Simulation summary

OH-terminated amorphous SiO2 (4.1 OH/nm²), reaction O-H* + O-Zr(C5H5)(NMe2)2* → (O)2Zr(C5H5)(NMe2)* + HNMe2 (later ligand exchange; following O-H* + ZrCp(NMe2)3 → O-Zr(C5H5)(NMe2)2* + HNMe2; the grafted Zr is bonded to one O of the surface), slab model with a 1.45 nm² lateral cell by HSE06-D3(BJ)//r²SCAN+rVV10 (remark: r2SCAN+rVV10 missed its lab check on barriers; one patch of a glass that a learned potential made) -> activation barrier 0.42 eV, reverse barrier (from the adsorbed products) 0.80 eV, overall barrier (largest rise from any state to a later one, desorption included) 0.52 eV
β-Ga2O3 [C2/m], C on O's site next to C on O's site, charge -1, spin 1/2, on the O site with 3 Ga at a mean 1.87 Å and the O site with 3 Ga at a mean 1.87 Å, about C2h symmetry, nucleus: O with 3 Ga at 1.83 to 1.95 Å, 3.13 Å from the atom with the most spin, mean of 4 alike by PBEsol on HSE06 geometries -> isotropic ¹⁷O hyperfine coupling a -12.3 MHz, axial ¹⁷O hyperfine coupling b (A∥ = a + 2b) -3.41 MHz, quadrupole coupling eQVzz/h of ¹⁷O 6.62 MHz, net spin on the atom (in its Voronoi cell) 0.022 electrons
the reaction Mo(C6H6)(CO)3* → Mo(CO)3* + C6H6* on Mo(110) precovered with 11.4 O per nm², 1.75 nm² cell by harmonic transition-state theory on optB88-vdW//rev-vdW-DF2 (remark: the same calculation in rev-vdW-DF2 missed its lab check on clean surfaces' barriers; the layer has a lower arrangement that the search missed; the surface itself rearranges; the layer rearranges into a higher form than its reference, and a lower one may exist; only an estimate, as no saddle converged) -> log10 of the reaction probability per collision from the gas (300 °C, if the layer doesn't block it) -12.8
dissociative attachment process e + InH(OH2) → H⁻ + In(OH2) in the gas phase by B2GP-PLYP-D3(BJ)//ωB97X-D3(BJ) (remark: not checked against measurements) -> thermochemical threshold energy at 0 K 2.00 eV
antipolar orthorhombic (Pbca) Hf0.5Zr0.5O2 with Mg on 9.38% of the cation sites and compensating vacancies on 4.69% of the O sites, stress-free, one quasi-random Zr15Hf14Mg3O61 cell by LDA (remark: not checked against measurements) -> shortest edge of the pseudocubic cell 4.981 Å, middle edge of the pseudocubic cell 5.033 Å, longest edge of the pseudocubic cell 5.132 Å
hydroxylated (0001) surface of hexagonal La2O3 with 10.0 OH groups per nm², Zr atom (in C9H17N2Zr; bonded to 2 N and 5 C, and to 2 O of the surface) of the adsorbed product of the step O-H* + ZrCp(NMe2)3 → O-Zr(C5H5)(NMe2)2* + HNMe2, surface coverage 0.83 nm⁻² by r²SCAN ΔSCF on r²SCAN+rVV10 geometries (remark: not checked against measurements; one of several forms of this termination; the surface is metastable, as it has a lower form; the product may have lower forms; less sure for a transition metal in a compound) -> initial-state part of the Zr 3d5/2 shift (relative to Zr bonded to 3 N and 5 C in gaseous ZrCp(NMe2)3) -0.24 eV
gaseous AlH(NEtMe2), name: (ethyldimethylamine)hydridoaluminium by ωB97M-V//ωB97X-D3(BJ) (remark: more diffuse functions might bind the anion more; the ion is at best metastable) -> Al 3p share of the extra electron's orbital in the fragmented anion 98 %, root-mean-square radius of the extra electron's orbital in the fragmented anion 3.0 Å
CH2CHCH* → CHCHCH* + H* on the Si-terminated C54-TiSi2(111) surface by rev-vdW-DF2 (remark: the surface itself rearranges) -> C-H distance in the transition state (breaking bond) 1.47 Å, magnitude of the transition state's imaginary frequency (rigid slab) 880 cm-1, net Bader charge on the adsorbate in the transition state -1.87 e, zero-point correction to the forward barrier -0.15 eV
wurtzite ZnO [P63mc], Ag on Zn's site, charge 0, spin 1/2, about C3v symmetry, nucleus: Zn with 4 O at 1.94 to 1.98 Å, 3.3 Å from the atom with the most spin, mean of 6 alike by HSE06 -> quadrupole coupling eQVzz/h of ⁶⁷Zn -5.51 MHz, field-gradient asymmetry η 0.55, net spin on the atom (in its Voronoi cell) -0.001 electrons
(0001) surface of β-Si3N4 with NH2 and NH coverages of 6.0 and 6.0 nm⁻², Si atom (bonded to 2 F, and to N of the surface) of intact adsorbed SiF2, surface coverage 0.67 nm⁻² by r²SCAN ΔSCF on r²SCAN+rVV10 geometries (remark: not checked against measurements; at best metastable, as a reacted form is lower) -> core-level Si 2p3/2 binding-energy shift (relative to Si bonded to 2 F in gaseous SiF2) -4.82 eV, initial-state part of the Si 2p3/2 shift (relative to Si bonded to 2 F in gaseous SiF2) -2.72 eV, final-state (screening) part of the Si 2p3/2 shift (relative to Si bonded to 2 F in gaseous SiF2) -2.10 eV
Mo2N [I4_1/amd], unsupported 0.43-nm-thick nanosheet with (100) faces, made, number of atomic layers N = 2 by r2SCAN (remark: not checked against measurements) -> excess energy over the bulk crystal (0 K) 0.686 eV/atom, excess energy per nominal surface area (0 K) 1.96 J/m²
amorphous In-Zn oxide (In:Zn = 1:3), Zn atom (neighbours O at 1.93, 1.95 and 1.97 Å; H at 1.61 Å; nearest metal Zn at 2.60 Å; 1.61 Å from the defect) at interstitial H (charge -1; as H on metal; nearest metals Zn at 1.6 Å, Zn at 1.9 Å, In at 2.7 Å, Zn at 2.9 Å and Zn at 2.9 Å) by HSE06 ΔSCF on r²SCAN geometries (remark: not checked against measurements; a learned potential made the glass; usually not the lowest form at this charge; includes a lasting rearrangement of the glass; without the cell's charged background, about 0.2 eV higher per unit of positive charge) -> core-level Zn 2p binding-energy shift (relative to its element's mean in the defect-free film) 0.05 eV
Si [Fd-3m], interstitial C at the perfect 60° dislocation, Burgers vector 1/2⟨110⟩, line along ⟨110⟩, glide plane (111), core structure: glide set, with a 5/7 ring and its core atoms paired along the line, one defect per 15.4 Å of line by r2SCAN (remark: this method missed its lab check) -> binding energy to the dislocation (positive if they attract, Fermi level 0.21 eV above the valence band) 1.95 eV, binding energy to the dislocation (positive if they attract, Fermi level 0.34 eV above the valence band) 1.95 eV
amorphous-Al2O3/SnO(001) stack, Al atom (bonded to 4 O at 1.75 to 1.88 Å and 1 Sn at 2.97 Å; 0.8 Å into the amorphous Al2O3 from the interface) in a stack by HSE06 ΔSCF on HSE06+D3(BJ) geometries (remark: atoms' shifts narrowly missed their lab check; one small model of the interface; the frozen core made Al's shifts 12% off in test molecules) -> core-level Al 2p binding-energy shift (relative to the mean line inside the amorphous Al2O3) -0.84 eV
polar orthorhombic (space group No. 29) ZrO2 co-substituted with Al (6.25% of cation sites) and Ga (6.25% of cation sites) plus compensating O-site vacancies (3.12% of O sites), σ = 0, Zr28Al2Ga2O62 SQS (one configuration), homogeneous P reversal through P4_2/nmc by r²SCAN+rVV10 (remark: not checked against measurements; the polar phase is strongly distorted; the tetragonal structure is distorted; the reversed state isn't stable) -> barrier to reach the tetragonal phase 5.6 meV per formula unit
the reaction SiH2F2* → SiH2F* + F* on Si-terminated tetragonal WSi2(112) by r²SCAN+rVV10//rev-vdW-DF2 (remark: not checked against measurements) -> reaction energy (each species adsorbed separately) -1.12 eV
α-Al2O3 [R-3c], tungsten interstitial (W(i)), charge +1, spin 1/2, about Ci symmetry, nucleus: Al with 6 O at 1.79 to 2.22 Å and 1 W at 2.28 Å, 2.28 Å from the atom with the most spin, mean of 2 alike by HSE06 (remark: the isotropic part lacks core polarization) -> isotropic ²⁷Al hyperfine coupling a -25.4 MHz, axial ²⁷Al hyperfine coupling b (A∥ = a + 2b) 0.70 MHz
amorphous 3:1:1 indium-gallium-zinc oxide, O atom (neighbours Ga at 1.98 Å (which has 5 O), Zn at 1.99 Å (4 O), In at 2.08 Å (5 O), In at 2.20 Å (6 O)), pristine structure from quench run 1, 1 eV line broadening, absolute energy scale set by the measured peak of ZnO by LAK with a full core hole on r²SCAN geometries (remark: such values missed their lab check; a learned potential made the glass) -> onset of the O K-edge absorption (where the cross-section reaches 0.25 Mb) 532.02 eV, centroid of the O K-edge absorption (over 528 to 548 eV) 538.83 eV, peak energy of the O K-edge absorption (1st of 3 peaks) 535.2 eV, peak energy of the O K-edge absorption (2nd of 3 peaks) 540.0 eV, peak energy of the O K-edge absorption (3rd of 3 peaks) 546.1 eV
5-coordinate surface site on α-AlF3(01-12), reaction AlBr2* + F* → Al vacancy + AlFBr2(g) at a top Al atom (originally bonded to 5 F), periodic surface cell, 1.92 nm² in area by RPBE//r²SCAN+rVV10 (remark: not checked against measurements; a state may be metastable) -> desorption energy of the etch product 1.48 eV
H-containing amorphous SiOCN (11 at.% H, simulated as Si40O40N18C10H14), reaction Si-C + H2O → Si-OH + H-C of one molecule with one Si-C bond, one typical site, d(Si–C) = 1.86 Å, ∠Si–C–X = 109°, 110° and 112° to this bond, attacked Si coordination 2 O + 1 N + 1 C, leaving C coordination 2 H + 2 Si by r²SCAN+rVV10 (remark: barely checked against measurements; the glass is a bond-switching model; probably about 0.2 eV too low, to judge by coupled cluster on molecules) -> transition-state energy (relative to the free gas and the empty glass) 1.58 eV, activation barrier (from the molecule's lowest state beside the bond) 2.39 eV
amorphous In-Ga-Zn oxide (In:Ga:Zn = 5:1:3), O atom (of a hydroxyl; neighbours Zn at 1.96 Å (which has 4 O), In at 2.10 Å (5 O); H at 0.975 Å; 0.97 Å from the defect) at interstitial H (charge -1; as a hydroxyl; nearest metals Zn at 2.4 Å, Zn at 2.5 Å, In at 2.5 Å, In at 2.9 Å and In at 3.3 Å) by HSE06 ΔSCF on r²SCAN geometries (remark: a learned potential made the glass; it may ionize in a larger cell; metals trap two of the electrons, and in HSE06 such forms are almost never as stable as charge +1; includes a lasting rearrangement of the glass; without the cell's charged background, about 0.2 eV higher per unit of positive charge) -> core-level O 1s binding-energy shift (relative to its element's mean in the defect-free film) 2.07 eV
Ag at the coincidence boundary between Cu (001) and TiN (001), 0.83 nm² of interface per solute atom, surface cell ratio 13:9, relative rotation 33.7°, residual TiN strain 1.5% / 1.5% by r2SCAN (remark: this method missed its lab check; an idealized interface, with no sites tried inside the TiN) -> Rice-Wang change in the work of separation per solute atom (negative if embrittling) (solute on the Cu fracture surface) -0.38 eV, change in the work of separation per area (solute on the Cu fracture surface) -0.07 J/m²
the gas-phase silylation SiCl4 + SiH2Cl2 → SiHCl2SiCl3 + HCl by ωB97M-V//ωB97X-D3(BJ) -> Eckart tunneling factor at the highest transition state (100 °C) 2.3, Eckart tunneling factor at the highest transition state (200 °C) 1.6, Eckart tunneling factor at the highest transition state (300 °C) 1.4, Eckart tunneling factor at the highest transition state (400 °C) 1.3
gas-phase reaction Mo((CH3)3CN)2Cl2 → Mo((CH3)3CN)Cl2 + (CH3)3CN by RPBE//PBE0-D3(BJ) (remark: not checked against measurements; a species has a lower, rearranged form) -> reaction enthalpy at 298 K 406.8 kJ/mol